Task: estimate the HSE06 ΔSCF on r2SCAN+rVV10 geometries result for a surface Hf atom (bonded to 6 O, and to Cl of the adsorbate; 1.1 Å below the adsorbate-free surface's top heavy atom) beside intact adsorbed BCl3 on hydroxylated m-HfO$_{2}$(001) at a bridging OH coverage of 7.6 nm⁻² (coverage 0.95 × 10¹⁴ cm⁻²) (remark: its lab check passed, but had no case like this; its calibration, in a metal, may not carry over; less sure for a transition metal in a compound).
Answer: core-level Hf 4f7/2 binding energy (from the vacuum level of the adsorbate-free surface, calibrated to one measured line) 21.85 eV

Q: What does HSE06 give for $\mathrm{Pt_{Zr}}$ in monoclinic ZrO$_{2}$ (space group P2$_{1}$/c) (total spin moment of 0 μB in the 0 charge state and 1 μB in the -1 charge state) (remark: one charge is never the lowest (negative U); from an extrapolated curve; such barriers missed their lab check, and real ones can be far lower)?
A: The classical capture barrier from the configuration-coordinate curves (electron capture at charge 0) is 0.08 eV.

Q: What does r2SCAN ΔSCF give for the $\mathrm{Sc_{Hf}}$–$\mathrm{H_{i}}$ pair in HfZrO$_{4}$ (space group Pc) (polar orthorhombic phase, Hf and Zr in alternate (001) planes, charge 0, atom: O with 2 Zr at 2.11 to 2.25 Å, 1 Sc at 2.12 Å and 1 Hf at 2.18 Å, 2.1 Å from the defect) (remark: such values missed their lab check)?
A: The core-level O 1s binding-energy shift (relative to the same site in the perfect crystal) is -0.21 eV, the core-level O 1s binding-energy shift (relative to the mean over O's sites in the perfect crystal) is 0.02 eV, the initial-state part of the O 1s shift (relative to the same site in the perfect crystal) is -0.19 eV and the final-state (screening) part of the O 1s shift (relative to the same site in the perfect crystal) is -0.02 eV.

Q: What does RPBE//r2SCAN+rVV10 give for the reaction H(surface) + HI(g) → I(surface) + H2(g) on H-terminated Si(110) (one H per top Si atom) with 4.8 H per nm² replaced by I (surface area of 1.25 nm² per cell) (remark: r2SCAN+rVV10 missed its lab check on metals)?
A: The mean reaction energy (from zero up to this coverage) is -0.32 eV and the mean reaction energy (from 2.4 per nm² up to this coverage) is -0.14 eV.

Task: estimate the HSE06 result for In_S point defect in suspended monolayer 1T-HfS$_{2}$ (remark: a further charge may be stable).
Answer: most stable charge with Fermi level in mid gap 2 e, highest stable charge 2 e and lowest stable charge 0.00 e

Task: estimate the r2SCAN result for an O vacancy with added NH near the interface of SiO2 on Si(001) (model 2) (d$_{int}$ = 5.2 Å (in a-SiO$_{2}$, from interface #1)) (remark: one site in one model; not checked against measurements).
Answer: binding energy (positive if bound) relative to a free NH radical (charge 0 before and after) 6.85 eV, binding energy (positive if bound) relative to a free NH radical (Fermi level at the VBM of Si) 6.85 eV, binding energy (positive if bound) relative to a free NH radical (Fermi level at mid-gap of Si) 6.85 eV and binding energy (positive if bound) relative to a free NH radical (Fermi level at the CBM of Si) 6.85 eV

Q: What does a mean-field microkinetic model on optB88-vdW//rev-vdW-DF2 (worse than guessing on published processes) give for thermal ALD of TiSi2 on Si-terminated C49-TiSi2(021) (axes a < c < b) from Ti(CH3)2Cp2, then SiCl4, then H2 (doses: 10 Pa for 2 s then 100 Pa for 10 s then 100 Pa for 10 s, with 5 s purges) (remark: this model missed its lab check; the model has no sink for the precursor's carbon, so any that stays limits growth; no growth of TiSi2, with solid SiC favoured; that may be false, as this functional puts deposition too far uphill)?
A: The net Si growth per cycle (100 °C) is 0.00 atoms/nm², the net Ti growth per cycle (100 °C) is 0.00 atoms/nm², the net Si growth per cycle (200 °C) is 0.00 atoms/nm², the net Ti growth per cycle (200 °C) is 0.00 atoms/nm², the net Si growth per cycle (300 °C) is 0.00 atoms/nm² and the net Ti growth per cycle (300 °C) is 0.00 atoms/nm².

Q: What does HSE06 give for Nb5B6 (space group Cmmm) (with the a axis shorter than b) (remark: not checked against measurements)?
A: The Fermi surface area summed over both spins is 23.7 Å⁻², the mean Fermi velocity is 7.39 ×10⁵ m/s and the density of states at the Fermi level is 0.230 states/(eV atom).

Task: estimate the HSE06 ΔSCF on r2SCAN+rVV10 geometries result for an O atom (in C10H10O3Y; bonded to 2 O) of the adsorbed product of the step O-Y(C5H5)2* + O3 → O-Y(C5H5)(C5H5O3)* (earlier: YCp3 binds at O-H and loses Cp as CpH) on α-cristobalite SiO$_{2}$(101) with 4.9 Q³ silanols/nm² (coverage 0.61 × 10¹⁴ cm⁻²) (remark: not checked against measurements; the product may have lower forms; less sure, as electrons probably drifted into a level that the hole pulls down).
Answer: core-level O 1s binding-energy shift (relative to O bonded to 2 O in gaseous O3) -7.39 eV

Task: estimate the r2SCAN+rVV10 result for the reaction AlCl3(g) → AlCl2* + Cl* (dissociative adsorption) at the two atoms of one dimer (bare Si and bare Si) on otherwise H-covered 3C-SiC(001)-2×1 (1.52 nm² cell).
Answer: length of the new Al-Si bond in the product 2.48 Å and length of the new Cl-Si bond in the product 2.07 Å

Q: What does HSE06 give for the $\mathrm{N_{O}}$–$\mathrm{H_{i}}$ pair in beta-Ga$_{2}$O$_{3}$ (on O bonded to 3 Ga at 1.87 Å on average, magnetization 1 μB per cell at charge +1 and 0 μB per cell at charge 0, not the lowest-energy form at charge 0) (remark: one charge is never the lowest (negative U); such barriers missed their lab check, and real ones can be far lower)?
A: The classical capture barrier from the configuration-coordinate curves (electron capture at charge +1) is 0.05 eV and the Marcus capture barrier (electron capture at charge +1) is 0.05 eV.

Q: What does DD-PBE0 + transition-state theory with r2SCAN prefactors give for interstitial H in amorphous InGaZnO4 of low density (5.53 g/cm³) (168-atom sample no. 6) (remark: a learned potential made the glass; the activation energy is too high, to judge by measurements)?
A: The log10 of the defect's diffusivity in cm²/s (at 100 °C, Fermi level at the conduction band minimum, with trapping at charge -1) is -20.9, the log10 of the defect's diffusivity in cm²/s (at 200 °C, Fermi level at the conduction band minimum, with trapping at charge -1) is -16.9 and the log10 of the defect's diffusivity in cm²/s (at 300 °C, Fermi level at the conduction band minimum, with trapping at charge -1) is -14.2.

Q: What does r2SCAN with half a core hole give for an O atom (neighbours Ga at 1.95 Å (which has 4 O), Zn at 2.05 Å (4 O), Ga at 2.14 Å (3 O), Ga at 2.19 Å (5 O); 2.92 Å from the defect) at an O vacancy (charge 0; the missing O was bonded to 2 Ga and 1 Zn; nearest metals Ga at 1.5 Å, Ga at 1.8 Å, Ga at 3.2 Å, Zn at 3.3 Å and Zn at 3.4 Å) in amorphous In-Ga-Zn oxide (In:Ga:Zn = 1:1:2) (1 eV broadening, energy scale calibrated to ZnO's measured peak) (remark: such values missed their lab check; a learned potential made the glass; includes a lasting rearrangement of the glass)?
A: The onset of the O K-edge absorption (where the cross-section reaches 0.25 Mb) is 532.30 eV, the centroid of the O K-edge absorption (over 528 to 548 eV) is 538.40 eV, the peak energy of the O K-edge absorption (1st of 4 peaks) is 534.4 eV, the peak energy of the O K-edge absorption (2nd of 4 peaks) is 539.0 eV, the peak energy of the O K-edge absorption (3rd of 4 peaks) is 541.9 eV and the peak energy of the O K-edge absorption (4th of 4 peaks) is 544.3 eV.

Q: What does r2SCAN give for polar orthorhombic (Pca21) HfO$_{2}$ with Gd on 6.25% of the cation sites and compensating vacancies on 1.56% of the O sites (biaxially strained (0%) (001) film, single Hf$_{30}$Gd$_{2}$O$_{63}$ SQS, coherent polarization reversal through the tetragonal structure) (remark: not checked against measurements)?
A: The switching barrier is 73.8 meV per formula unit, the energy of the reversed state relative to the start, with the dopants left in place is 23.3 meV per formula unit and the spontaneous polarization (half the charge switched along c) is 47.2 μC/cm².

Q: What does rev-vdW-DF2 give for subsurface interstitial S under the Mo(100) surface (1.3 S atoms/nm², most stable site 2.15 to 4.3 Å deep) (remark: this method missed its lab check on pure metals)?
A: The absorption energy (S taken from gaseous H2S minus H2, negative if exothermic) is 3.33 eV and the energy relative to S on the surface is 6.78 eV.

Q: What does r2SCAN+rVV10 give for a short-circuited W(110)/ZrO$_{2}$(001)/W(110) capacitor with a polar Pca2_1 film (8 cation planes thick, bcc W strained to fit the film, abrupt single-domain model, polarization counted from cubic fluorite, with 1/2 O removed and 1/2 N added for each outermost cation at its top interface, polarized away from the top interface, planes counted from the interface that the polarization points away from) (remark: not checked against measurements)?
A: The density of states at the Fermi level in cation plane 1 is 0.091 per eV per cation, the density of states at the Fermi level in cation plane 2 is 0.0051 per eV per cation, the density of states at the Fermi level in cation plane 3 is 0.00028 per eV per cation, the density of states at the Fermi level in cation plane 4 is 2.3e-05 per eV per cation, the density of states at the Fermi level in cation plane 5 is 4.4e-05 per eV per cation and the density of states at the Fermi level in cation plane 6 is 0.00051 per eV per cation.

Task: estimate the HISS result for a vacancy of Ti in anatase TiO2 (space group I41/amd) (net spin 1 μB at charge -3 and 0 μB at charge -4) (remark: one charge is never the lowest (negative U); such values missed their lab check).
Answer: vertical emission energy if radiative (electron capture at charge -3) 0.79 eV and vertical photoionization energy (electron release from charge -4) 4.34 eV

Q: What does RPBE//rev-vdW-DF2 give for the reaction N2O* → N2* + O* on Rh(111) precovered with 9.9 O per nm² (1.01 nm² cell) (remark: the layer rearranges into a higher form than its reference, and a lower one may exist; the barrier may be far too high, as the path may not begin at the reactant's lowest pose; the search may have missed a lower arrangement of the layer)?
A: The reverse activation barrier from the separately adsorbed products is 2.50 eV.

Task: estimate the PBEsol on r2SCAN geometries result for $\mathrm{Cd_{Ta}}$ in TaN (space group P-62m) (energetically preferred site among the inequivalent ones) (remark: not checked against measurements; may not be converged with the cell's size).
Answer: solution energy (against bulk Cd and bulk Ta) 4.17 eV

Q: What does HSE06 on r2SCAN geometries give for a Ga atom (bonded to 4 O; 3.23 Å from the defect) at an O vacancy holding one H (charge +1; as H on metal; the missing O was bonded to 1 In, 1 Ga and 1 Zn; nearest metals Zn at 2.0 Å, Ga at 2.0 Å, In at 2.9 Å, Ga at 3.1 Å and Ga at 3.2 Å) in amorphous 1:2:1 indium-gallium-zinc oxide (remark: such values missed their lab check; a learned potential made the glass)?
A: The quadrupole coupling C_Q of ⁷¹Ga is 14.5 MHz.

Task: estimate the r2SCAN+rVV10 result for Lu:ZrO$_{2}$ in the antipolar Pbca phase, 6.25 cation% Lu, with compensating V_O on 1.56% of O sites (Zr$_{30}$Lu$_{2}$O$_{63}$ SQS supercell, one configuration, matched to the polar phase's (111) plane at -2% biaxial strain, own lowest-energy orientation).
Answer: mean Bader charge of Lu 2.19 e, mean Bader charge of Zr 2.68 e and mean Bader charge of O -1.35 e

Task: estimate the RPBE//rev-vdW-DF2 result for the Langmuir–Hinshelwood step cyclo[C(CH$_{3}$)CH(O)CHCHCH](a) + O(a) → cyclo[C(CH$_{3}$)CH(O)CHCCH](a) + OH(a) over Ir(100) (remark: not checked against measurements).
Answer: reaction energy (each species adsorbed separately) 0.28 eV

Task: estimate the optB88-vdW//rev-vdW-DF2 result for HCOOH adsorbed on Ru(10-15) precovered with 8.9 O per nm² (1.35 nm² cell) (remark: the same calculation in rev-vdW-DF2 missed its lab check on clean surfaces; an adsorbed state may be short-lived; the search may have missed a lower arrangement of the layer).
Answer: change in adsorption energy from the clean surface (positive if weaker) 0.25 eV

Task: estimate the DD-PBE0 on HSE06 geometries result for Tc on Al's site in wurtzite AlN (space group P63mc) (charge +1, spin 1/2, about Cs symmetry, nucleus: Tc with 4 N at 1.90 to 2.07 Å, part of the defect and with the most spin) (remark: not checked against measurements).
Answer: quadrupole coupling eQVzz/h of ⁹⁹Tc -44.9 MHz

Task: estimate the ωB97X-D3(BJ) result for the bimolecular gas-phase abstraction step NH$_{2}$ + SiH(CH$_{3}$)$_{3}$ → NH$_{3}$ + SiH(CH$_{2}$)(CH$_{3}$)$_{2}$.
Answer: reaction entropy at 298 K and 1 bar 16.1 J/(mol K) and zero-point contribution to the reaction enthalpy 3.7 kJ/mol

Q: What does LAK on r2SCAN geometries give for an O atom (bonded to 3 In and 1 Ga at 2.11 to 2.19 Å) in amorphous In-Ga-O with In:Ga = 1:2 (defect-free quenched configuration #5) (remark: such values missed their lab check; a learned potential made the glass)?
A: The quadrupole coupling C_Q of ¹⁷O is 2.42 MHz.

Q: What does r2SCAN ΔSCF give for an O atom (of a hydroxyl; neighbours In at 2.06 Å (which has 6 O), In at 2.12 Å (6 O); H at 0.999 Å; 1.0 Å from the defect) at interstitial H (charge -1; as a hydroxyl; nearest metals Zn at 2.6 Å, In at 2.6 Å, In at 2.9 Å, In at 2.9 Å and In at 3.0 Å) in amorphous 2:1:2 indium-gallium-zinc oxide (remark: a learned potential made the glass; it may ionize in a larger cell; metals trap two of the electrons, and in HSE06 such forms are almost never as stable as charge +1; without the cell's charged background, about 0.2 eV higher per unit of positive charge)?
A: The core-level O 1s binding-energy shift (relative to its element's mean in the defect-free film) is 0.12 eV.

Task: estimate the DD-r2SCAN result for the $\mathrm{Al_{Si}}$–$\mathrm{N_{O}}$ pair in zircon (ZrSiO$_{4}$) (ground-state structure at each charge state q) (remark: the supercell may bias an open shell's anisotropy; not checked against measurements).
Answer: lowest principal value of the elastic dipole (positive if it expands the crystal) (charge +3, Fermi level at the valence band top) 1.0 eV, middle principal value of the elastic dipole (positive if it expands the crystal) (charge +3, Fermi level at the valence band top) 11.6 eV and highest principal value of the elastic dipole (positive if it expands the crystal) (charge +3, Fermi level at the valence band top) 21.2 eV

Task: estimate the rev-vdW-DF2 result for the reaction Ru(chd)(CO)3* → Ru(cyclo[CH2CHCHCHCHCH])(CO)3* + H* on Al-terminated RuAl(100) precovered with 1.9 CH3CH(CH2)CH3 per nm² (1.61 nm² cell, chd: 1,3-cyclohexadiene).
Answer: C-H distance in the transition state (breaking bond) 1.52 Å, magnitude of the transition state's imaginary frequency (rigid slab) 1220 cm-1, net Bader charge on the adsorbate in the transition state -2.10 e and zero-point correction to the forward barrier -0.21 eV

Q: What does r2SCAN ΔSCF on HSE06 geometries give for a Si atom (bonded to 1 H at 1.65 Å, 2 Si at 2.33 Å and 2 Ge at 2.37 to 2.57 Å; bonded to the added H; 1.0 Å into the Si from the interface) at interstitial H (charge -1; 1.9 Å into the Si from the interface) in a stack of pseudomorphic Ge on Si(001) (remark: atoms' shifts narrowly missed their lab check; one small model of the interface; the frozen core made Si's shifts 12% too large in test molecules)?
A: The core-level Si 2p binding-energy shift (relative to the same atom without the defect) is -0.41 eV.

Task: estimate the r2SCAN-D4/SMD//B3LYP-D4 result for H$_{2}$PO$_{4}$⁻ attack on Si(OH)$_{2}$F-OH in aqueous solution with Si–O bond cleavage (explicit solvation by 3 further H2O, 1 mol dm⁻³ etchant, by an associative mechanism) (remark: this method missed its lab check).
Answer: Gibbs energy of the reactant complex relative to the separated reactants (25 °C) -11.6 kJ/mol, Gibbs energy of the first transition state relative to the separated reactants (Si-O forms, 25 °C) 15.6 kJ/mol, Gibbs energy of the intermediate relative to the separated reactants (adduct, 25 °C) 4.1 kJ/mol, Gibbs energy of the second transition state relative to the separated reactants (Si-O breaks and H transfer, 25 °C) 20.9 kJ/mol and Gibbs energy of the product complex relative to the separated reactants (25 °C) -9.0 kJ/mol

Q: What does r2SCAN give for F on O's site next to a vacancy of O in hexagonal La2O3 (space group P-3m1) (in its lowest form at each charge) (remark: not checked against measurements)?
A: The relaxation volume (charge -1, Fermi level at the valence band top) is 4.9 Å³ and the relaxation volume (charge -1, Fermi level at the conduction band bottom) is 4.6 Å³.